First-principles data

Within HSE06 on r2SCAN geometries, a Ga atom (bonded to 4 O; 3.72 Å from the defect) at an O vacancy holding one H (charge +1; as H on metal; the missing O was bonded to 2 Ga and 2 Zn; nearest metals Zn at 1.7 Å, Ga at 1.7 Å, Ga at 2.3 Å, Zn at 2.6 Å and Zn at 3.6 Å) in amorphous InGaZnO4 (remark: such values missed their lab check; a learned potential made the glass) is found to have a nuclear quadrupole coupling constant C_Q of ⁷¹Ga of -24.7 MHz.